Calculations on the reaction CH3NH2* → CH3NH* + H* on Co/Si-terminated CoSi(100) with RPBE//rev-vdW-DF2 yield an E_a from the adsorbed reactant of 1.31 eV and an energy of the activated complex relative to the reactant in the gas phase of 0.48 eV.
With RPBE//rev-vdW-DF2, we obtain for c-[C(CH2CH3)(O)CHCCHCHCH]* → CH3CH2C(O)CHCCHCHCH* on Ru(0001) an E_a from the adsorbed reactant of 0.96 eV.
Calculations on the reaction CHCHCHCHCHO* → CHCHCCHCHO* + H* on Cu(111) with r2SCAN+rVV10//rev-vdW-DF2 (remark: the same calculation in rev-vdW-DF2 missed its lab check) yield an E_a from the adsorbed reactant of 1.19 eV.
Calculations on the reaction Al(Me-amd)(CH3)* → Al(CH3)* + Me-amd* on Rh(111) (Me-amd: N,N'-dimethylacetamidinate) with r2SCAN+rVV10//rev-vdW-DF2 (remark: the same calculation in rev-vdW-DF2 missed its lab check; the slab's lower magnetic state isn't used) yield an E_a from the adsorbed reactant of 0.50 eV.
Calculations on SiH3N(CH3)2* → N(CH3)2* + SiH3* on Si-terminated Mo3Si(110) with optB88-vdW//rev-vdW-DF2 (remark: the same calculation in rev-vdW-DF2 missed its lab check; the barrier may be too low, as DFT didn't follow the whole path) yield an E_a from the adsorbed reactant of 1.52 eV and an energy of the activated complex relative to the reactant in the gas phase of -0.57 eV.
With RPBE//rev-vdW-DF2, we obtain for the surface reaction Al(CH3CH(CH2)CH3)(Me-amd)(ads) → Al(Me-amd)(ads) + CH3CH(CH2)CH3(ads) on Al3Sc(111) (Al/Sc termination) (Me-amd: N,N'-dimethylacetamidinate) an E_a from the adsorbed reactant of 0.91 eV.
Calculations on MoO2F(ads) → MoOF(ads) + O(ads) on the Mo(321) surface with rev-vdW-DF2 (remark: this method missed its lab check) yield an E_a from the adsorbed reactant of 0.69 eV.
With RPBE//rev-vdW-DF2, we obtain for the reaction CH2C* → CHC* + H* on Ir(111) precovered with 7.8 O per nm² (1.03 nm² cell) an E_a from the adsorbed reactant of 1.98 eV, a reverse E_a relative to isolated adsorbed products of 0.61 eV and a transition-state energy relative to that on the clean surface, both referenced to the gas phase of 1.57 eV.